DFT results

[r2SCAN+D3(BJ)] SnSiS2Se2, sheet (remark: doubtful): electron affinity χ = 5.75 eV
[MS2] AlN (aluminium nitride), sheet: electron affinity χ = 2.22 eV
[HSE06] MoO3 (molybdic anhydride), sheet, under an in-plane biaxial strain of -1.5%: electron affinity χ = 6.87 eV
[r2SCAN] Sb6SSe2Te6, sheet (remark: doubtful): electron affinity χ = 4.16 eV
[r2SCAN] ZrSnS4, sheet: electron affinity χ = 6.32 eV
[LDA] Sn2Se3S, sheet: electron affinity χ = 5.52 eV
[r2SCAN+D4] Sb2Te3 (diantimony tritelluride), sheet: electron affinity χ = 3.94 eV
[PBEsol] HfS2 (hafnium(IV) sulfide), sheet, uniaxial strain of +2% parallel to the shortest primitive vector, no Poisson relaxation: electron affinity χ = 5.23 eV